Computed values

With r2SCAN+rVV10, we obtain for the (10-1) surface of lithium lutetium bismuth telluride (Li2LuBiTe4) (P2/m) a surface energy of 0.41 J/m².